First-principles data

formula; space group; case; method; result
Ca2Cu4Si3P; P4mm; As substituting for P, 1 in 4; DFT (r2SCAN); density of states within about 0.4 eV of the Fermi energy 0.248 states/eV per atom
Ti4VAl; Amm2; -; DFT (PBEsol); "density of states within about 0.4 eV of the Fermi energy 1.279 states/eV per atom; modulus of rigidity (Hill average) 33.72 GPa; Young's modulus (Voigt–Reuss–Hill average) 92.95 GPa; maximum phonon frequency at Γ (simulation cell) 344.8 cm-1; Poisson's ratio νH in the Hill approximation 0.378; longitudinal wave speed cL in a polycrystal 6.023 km s⁻¹"
Pt2CuAl; P4/mmm; substitutional silver on the copper site (Ag_Cu), sublattice concentration 1/8; DFT (PBEsol); density of states within about 0.4 eV of the Fermi energy 0.214 states/eV per atom
ZrTi6Ge4; C2/m; substitutional silicon on the germanium site (Si_Ge) (10-fold site), sublattice concentration 1/12; DFT (r2SCAN); density of states within about 0.4 eV of the Fermi energy 0.896 states/eV per atom
HfNbIn; I4mm; -; DFT (PBEsol); density of states within about 0.4 eV of the Fermi energy 1.023 states/eV per atom
HfTa5Mo6; Immm; neutral Hf-on-Ta antisite (site 1 of 3), 24-atom cell; DFT (PBEsol); density of states within about 0.4 eV of the Fermi energy 0.954 states/eV per atom
TaFeCo2As2; Pmc2_1; -; DFT (r2SCAN); "density of states within about 0.4 eV of the Fermi energy 0.480 states/eV per atom; spin polarisation in the vicinity of the Fermi level -25.44 %; largest on-site spin moment 3.027 Bohr magnetons"
ZrTaNb4N6; P3m1; substitutional antimony on the niobium site (Sb_Nb) (site 4 of 4), sublattice concentration 1/16; DFT (r2SCAN); density of states within about 0.4 eV of the Fermi energy 0.272 states/eV per atom
In5N2PAs2; Cm; -; DFT (LDA); density of states within about 0.4 eV of the Fermi energy 0.111 states/eV per atom
Ru5Rh2Al7; P2/m; substitutional tin on the aluminum site (Sn_Al) (site 3 of 4), sublattice concentration 1/14; TASK; density of states within about 0.4 eV of the Fermi energy 0.499 states/eV per atom
PdZn7; Fm-3m; neutral antisite palladium on the zinc sublattice (Pd_Zn) (next to 2 Pd and 10 Zn), 32-atom host supercell; vdW-DF2; density of states within about 0.4 eV of the Fermi energy 0.245 states/eV per atom
InAl2C; P63/mmc; -; WC; density of states within about 0.4 eV of the Fermi energy 0.174 states/eV per atom
HfTi2Mn8Zn; P3m1; -; DFT (PBEsol); "density of states within about 0.4 eV of the Fermi energy 1.141 states/eV per atom; modulus of rigidity (Hill average) 74.19 GPa; Young's modulus (Voigt–Reuss–Hill average) 200.9 GPa; c11 332.0 GPa; c12 197.0 GPa; c13 160.5 GPa"
Pt2Sn3; P63/mmc; Sc substituting for Pt, 8.33% Sc; DFT (PBEsol); density of states within about 0.4 eV of the Fermi energy 0.378 states/eV per atom
Y2Ni4AlSi3; P-4m2; neutral antisite aluminum on the silicon sublattice (Al_Si) (4-fold site), 30-atom host supercell; DFT (PBEsol); density of states within about 0.4 eV of the Fermi energy 0.638 states/eV per atom
Zr3AlO; Cmcm; neutral oxygen monovacancy (V_O), 30-atom host supercell; DFT (PBEsol); density of states within about 0.4 eV of the Fermi energy 0.718 states/eV per atom